{"formula": "MnAu7In2Sb2", "sg": "I4/mmm", "xc": "r2SCAN", "sizes of spin moments (with spin-orbit coupling, Mn) [μB]": 4.36}
{"formula": "Fe2Te3Se", "sg": "Pm", "xc": "r2SCAN", "sizes of spin moments (with spin-orbit coupling, Fe) [μB]": 3.16}
{"formula": "CuGeTeO6", "sg": "C2/c", "xc": "r2SCAN", "sizes of spin moments (with spin-orbit coupling, Cu) [μB]": 0.72}
{"formula": "RbPtTeO6", "sg": "P312", "xc": "r2SCAN", "sizes of spin moments (with spin-orbit coupling, Pt) [μB]": 0.28, "net spin moment (with spin-orbit coupling) [μB per formula unit]": 0.93}
{"formula": "Na2SrMnI6", "sg": "R3", "xc": "r2SCAN+U+rVV10", "sizes of spin moments (with spin-orbit coupling, Mn) [μB]": 4.65}
{"formula": "Rb4CeY3Te8", "sg": "R-3m", "xc": "r2SCAN+rVV10", "sizes of spin moments (with spin-orbit coupling, Ce) [μB]": 1.03, "net spin moment (with spin-orbit coupling) [μB per formula unit]": 0.99}
{"formula": "CsPb2VI8", "sg": "P-1", "xc": "r2SCAN+U+rVV10", "sizes of spin moments (with spin-orbit coupling, V) [μB]": 2.00}
{"formula": "LaGd2Mg3Ir2Pt", "sg": "Amm2", "xc": "r2SCAN", "sizes of spin moments (with spin-orbit coupling, Gd) [μB]": 7.07}